AlHMe2 adsorbed on bare RuAl(110), associative (non-dissociative) adsorption at 1.00 nm⁻² by vdW-DF2 (remark: partly dissociated, with a bond stretched by over 18%; at best metastable, as a reacted form is lower in r2SCAN+rVV10) => shortest H-Ru bond length between adsorbate and surface 1.72 Å
pristine TiN(100), reaction HfCp2Cl2 → C10H9Cl2Hf* + H* (by C-H scission, with the H going to the surface's N; HfCp2Cl2 = dichlorobis(cyclopentadienyl)hafnium), simulation cell cross-section 1.16 nm² by r2SCAN+rVV10 => bond distance of the new H-N bond in the final state 1.03 Å
the gas-phase dissociative electron attachment e⁻ + MeCH=NH → HCNH⁻ + CH3, parent molecule: ethanimine by B2GP-PLYP-D3(BJ)//ωB97X-D3(BJ) (remark: not checked against measurements) => 0 K thermochemical limit for the reaction 3.44 eV
polar Pca2₁ phase of Hf0.5Zr0.5O2 with 6.25 cat.% Al and compensating vacancies on 1.56% of O sites, σ = 0, single SQS configuration, Hf15Zr15Al2O63 by r2SCAN+rVV10 => ECN of O 3.3, average first-shell bond length of O 2.113 Å
gas-phase dissociative ionization e⁻ + NHiPr → MeCH=NH⁺ + CH3 + 2 e⁻, parent molecule: isopropylaminyl radical by PBE0-D3(BJ)//ωB97X-D3(BJ) (remark: not checked against measurements) => 0 K thermochemical limit for the reaction 10.07 eV
methylated amorphous SiO2 with 2.8 × 10¹⁴ Si-CH3/cm² and 1.4 × 10¹⁴ OH/cm² (SiOCH model), reaction O-H* + GeCl4 → O-GeCl3* + HCl, A = 1.45 nm², P = 10 Pa by transition-state theory on rev-vdW-DF2//r2SCAN+rVV10 (remark: not checked against measurements; one patch of a glass that a learned potential made; the slab may have a lower form) => Arrhenius desorption energy E_des of the gaseous product, T = 250 °C 0.18 eV, decadic logarithm of the rate constant for release of the gaseous product from the surface in s⁻¹ at 250 °C 12.6
aqueous cleavage of the Si-O bond of Si(OH)2-O in the ring Si(OH)2O(Si(OH)2O) (a cluster model of strained SiO2) by HF, with 3 extra explicit water molecules and 1 M etchant, via an associative route by r2SCAN-D4/SMD//B3LYP-D4 (remark: this method missed its lab check; the change with temperature is unreliable) => log10 of the reaction rate per bond in 1/s from the Eyring equation at 80 °C with 1 M etchant 8.6
amorphous In-Ga-Zn-O (In:Ga:Zn = 10:1:1), In atom (bonded to 5 O; 2.95 Å from the defect) at interstitial H (charge -1; as H on metal; nearest metals In at 1.8 Å, In at 2.1 Å, In at 2.9 Å, In at 2.9 Å and In at 3.2 Å) by LAK on r2SCAN geometries (remark: such values missed their lab check, which had only other elements; a learned potential made the glass; usually not the lowest form at this charge) => indium-115 quadrupolar coupling C_Q 144 MHz
reaction NH3* + O* → NH2* + OH* on the Mo(321) surface by harmonic transition-state theory on optB88-vdW//rev-vdW-DF2 (remark: the same calculation in rev-vdW-DF2 missed its lab check on barriers) => log10 of the reverse reaction rate per site in s⁻¹ at unit coverages and 300 °C 3.0
amorphous In-Ga-Zn-O (In:Ga:Zn = 5:1:6), O atom (bonded to 2 In and 1 Zn; to 2 In and 2 Zn without the defect; 1.79 Å from the defect) at an O vacancy (charge +2; the missing O was bonded to 2 In and 2 Zn; nearest metals In at 2.5 Å, Zn at 2.6 Å, Zn at 2.6 Å, Zn at 2.6 Å and In at 2.7 Å) by HSE06 on r2SCAN geometries (remark: such values missed their lab check; a learned potential made the glass) => ¹⁷O quadrupolar coupling constant C_Q 3.82 MHz
polar orthorhombic (Pca21) Hf0.5Zr0.5O2 with Ge on 3.12% of the cation sites and uncompensated vacancies on 1.56% of the O sites, stress-free, one quasi-random Zr16Hf15GeO63 cell by HSE06 on r2SCAN+rVV10 geometries (remark: not checked against measurements) => calculated electronic band gap (counting any defect levels) 3.82 eV
the reaction Mo(NH2)(OH)* + H* → Mo(NH2)* + H2O* on Mo/N-terminated β-Mo2N(001) by rev-vdW-DF2 (remark: this method missed its lab check; the program warned about an electronic state; a much lower path may exist) => ΔE‡ from the separately adsorbed reactants 2.36 eV
monoclinic (P21/c) HfO2 with Gd on 6.25% and Si on 3.12% of cation sites and compensating vacancies on 1.56% of O sites, σ = 0, single SQS configuration, Hf29Gd2SiO63 by r2SCAN+rVV10 => direction-averaged clamped-strain static permittivity 17.4, lowest principal low-frequency permittivity at constant strain, electronic plus ionic 14.7, intermediate principal clamped static permittivity ε^S 17.6, highest principal component of the static clamped-strain permittivity 19.9
hydroxylated (0001) surface of α-Al2O3 with a bridging OH coverage of 15.3 per nm², ordered monolayer of the aminosilane C6H17NSi (O-H* + R-SiMe2(NMe2) → O-SiMe2R* + HNMe2, R = ethyl), 3.41 molecules/nm², 2 per cell by BEEF-vdW on rev-vdW-DF2 geometries (remark: not checked against measurements) => grafting energy per molecule from the vapour onto the ungrafted surface (favourable when negative) 0.76 eV
the reaction AlH(CH3)2Cl* → AlH(CH3)Cl* + CH3* on Al/Sc-terminated Al3Sc(111) by RPBE//rev-vdW-DF2 (remark: this method puts whole depositions too far uphill) => energy change of the surface reaction, each species adsorbed on its own 0.10 eV
AlN(0001), with NH2 on three in four of the top Al atoms and NH3 on the rest, reaction N-H* + Ru(chd)(CO)3 → N-Ru(CO)3(chd·H)* (with further changes of bonds; Ru(chd)(CO)3 = tricarbonyl(1,3-cyclohexadiene)ruthenium), 1.00 nm² cell, gas at 10 Pa by transition-state theory on optB88-vdW//r2SCAN+rVV10 (remark: r2SCAN+rVV10 missed its lab check on sticking probabilities; the polar slab has an unscreened field; with estimated vibrations) => log10 k_fwd (k_fwd in s⁻¹, adsorbed reactant) at 250 °C -10.5
SiH2I2 adsorbed on Si-terminated tetragonal MoSi2(112) precovered with 16.9 Si per nm², 1.24 nm² cell by r2SCAN+rVV10//rev-vdW-DF2 (remark: the same calculation in rev-vdW-DF2 missed its lab check on clean surfaces; the surface itself rearranges; the layer rearranges into a lower form than its reference; the layer has a lower arrangement that the search missed) => ΔE_ads (negative for stable adsorption) -0.66 eV, change in adsorption energy relative to the clean surface (positive = weaker binding) -0.01 eV
bare (010) surface plane of NiSi (Pnma indexing, shortest cell edge along b), MoOCl4 adsorbed, simulation cell cross-section 1.13 nm² by transition-state theory on rev-vdW-DF2//r2SCAN+rVV10 (remark: not checked against measurements; the slab has a lower form) => Arrhenius desorption activation energy of the intact molecule at 250 °C 3.53 eV, lg(k_des/s⁻¹), molecular desorption, T = 150 °C -24.3, lg(k_des/s⁻¹), molecular desorption, T = 250 °C -16.2, lg(k_des/s⁻¹), molecular desorption, T = 350 °C -10.8, lg(k_des/s⁻¹), molecular desorption, T = 450 °C -6.9
InGaZnO4 in a low-density amorphous state at 5.24 g/cm³, O atom (bonded to 1 In, 1 Ga and 1 Zn; 3.77 Å from the defect) at interstitial H (charge -1; as a hydroxyl; nearest metals Zn at 2.5 Å, In at 2.5 Å, In at 2.6 Å, Zn at 2.6 Å and In at 3.6 Å) by LAK on r2SCAN geometries (remark: such values missed their lab check; a learned potential made the glass; metals trap two of the electrons, and in HSE06 such forms are almost never as stable as charge +1; includes a lasting rearrangement of the glass) => ¹⁷O quadrupolar coupling constant C_Q 3.86 MHz
amorphous In-Ga-Zn-O (In:Ga:Zn = 1:4:1), O atom (bonded to 3 Ga at 1.83 to 1.97 Å), quenched structure 2, no defects by r²SCAN (remark: such values missed their lab check; a learned potential made the glass) => ¹⁷O quadrupolar coupling constant C_Q -4.72 MHz, quadrupolar asymmetry parameter η_Q 0.81
H-terminated Si(001)-(2×1) apart from the reaction site, with one As atom in the nearest equivalent top-layer site not bonded to the reaction site, reaction SiHCl3(g) → SiHCl2* + Cl* (dissociative adsorption) at the two atoms of one dimer (bare Si and bare Si), As site unoccupied by H, 2.36 nm² periodic cell by transition-state theory on HSE06-D3(BJ)//r2SCAN+rVV10 (remark: r2SCAN+rVV10 missed its lab check on barriers) => base-10 logarithm of the per-site rate (s⁻¹, per free site) of barrier crossing from the gas at 1 Torr and 400 °C 3.5, base-10 logarithm of the per-site rate (s⁻¹, per free site) of barrier crossing from the gas at 1 Torr and 600 °C 3.1, base-10 logarithm of the per-site rate (s⁻¹, per free site) of barrier crossing from the gas at 1 Torr and 800 °C 2.8, base-10 logarithm of the per-site rate (s⁻¹, per free site) of barrier crossing from the gas at 1 Torr and 1000 °C 2.7, log₁₀ of the first-order rate constant for reaction from the adsorbed state, in s⁻¹, at 400 °C 10.8, log₁₀ of the first-order rate constant for reaction from the adsorbed state, in s⁻¹, at 600 °C 11.0
gas-phase reaction NCCHO → NCCO + H by a collision-limit estimate on CCSD(T)//PBE0-D3(BJ) with Lindemann falloff (remark: not checked against measurements) => log k upper limit (base 10, k in s⁻¹) at 300 °C and 100 Pa N2 -20.4
cobalt disilicide (CoSi2) (Fm-3m), freestanding 0.61 nm thick membrane with (111) surface orientation, made, 6 atomic planes, both surfaces ending in Si 0.77 Å above the adjacent Co plane as cut, ordered N overlayer adsorbed on the upper surface at a coverage of 8.2 atoms nm⁻² by r²SCAN (remark: the adsorbed layer is unstable against desorbing as molecules) => density of states at the Fermi energy per conductor atom 0.460 states/(eV atom)
ligand redistribution Ni(CH2CHCH2)2(g) + AlH3(g) → NiH(CH2CHCH2)(g) + AlH2(CH2CHCH2)(g) by CCSD(T)//ωB97X-D3(BJ) (remark: not checked against measurements; a large T1 diagnostic; its basis overbinds saddles with such heavy atoms, so the barrier is probably too low) => H(TS) − ΣH(isolated starting reactants) at 298 K for step 2 of 2 on the singlet path -99.2 kJ mol⁻¹